First-principles data

Task: estimate the GGA-PBEsol result for Cu2CdSiSe4 (I-4) (+2.4% biaxial strain in the (001) plane).
Answer: volume 22.4 Å³ per atom

Q: What does GFN1-xTB (tight binding) give for NiCo2Si6 (I4/mmm) (remark: without LO-TO splitting)?
A: The highest zone-center phonon frequency is 374 cm⁻¹.

Task: estimate the HSE06@PBE result for ordered Hf0.5Zr0.5O2 (Pc) (biaxially strained by -2.4% in the (001) plane).
Answer: calculated band gap 6.07 eV

Task: estimate the LAK result for B6N5As (Cm) (at 4 GPa).
Answer: calculated smallest direct gap 1.729 eV